| crystal | system | functional | remark | result |
|---|---|---|---|---|
| amorphous multicomponent oxide with In, Ga and Zn cations in a mole ratio of 2:1:3 | O atom (bonded to 1 In, 1 Ga and 2 Zn; 3.21 Å from the defect) at an O vacancy (charge 0; the missing O was bonded to 2 In, 1 Ga and 1 Zn; nearest metals In at 2.3 Å, In at 2.4 Å, Zn at 2.5 Å, Ga at 3.0 Å and Zn at 3.2 Å) | DFT (r2SCAN) | such values missed their lab check; a learned potential made the glass | quadrupole coupling C_Q of ¹⁷O -3.36 MHz; field-gradient asymmetry η 0.34 |
| amorphous multicomponent oxide with In, Ga and Zn cations in a mole ratio of 2:3:1 | O atom (bonded to 2 In and 2 Ga at 1.88 to 2.39 Å), pristine, quenched model 8 | HSE06 on r2SCAN geometries | such values missed their lab check; a learned potential made the glass | quadrupole coupling C_Q of ¹⁷O 2.97 MHz |
| amorphous multicomponent oxide with In, Ga and Zn cations in a mole ratio of 2:1:1 | O atom (bonded to 2 In, 1 Ga and 1 Zn; 3.74 Å from the defect) at interstitial H (charge -1; as a hydroxyl; nearest metals Ga at 2.4 Å, In at 2.5 Å, Ga at 2.7 Å, Zn at 2.7 Å and In at 2.7 Å) | LAK on r2SCAN geometries | such values missed their lab check; a learned potential made the glass; metals trap two of the electrons, and in HSE06 such forms are almost never as stable as charge +1; includes a lasting rearrangement of the glass; the sign means little, as η is near 1 | quadrupole coupling C_Q of ¹⁷O -2.73 MHz |
| a-InGaO (In:Ga = 3:1) | O atom (bonded to 3 In; 3.67 Å from the defect) at an O vacancy holding one H (charge -1; as H on metal; the missing O was bonded to 3 In and 1 Ga; nearest metals Ga at 1.7 Å, In at 1.9 Å, In at 2.4 Å, In at 2.5 Å and In at 3.6 Å) | DFT (r2SCAN) | such values missed their lab check; a learned potential made the glass; it may ionize in a larger cell; metals trap two of the electrons, and in HSE06 such forms are almost never as stable as charge +1 | quadrupole coupling C_Q of ¹⁷O 4.13 MHz; field-gradient asymmetry η 0.56 |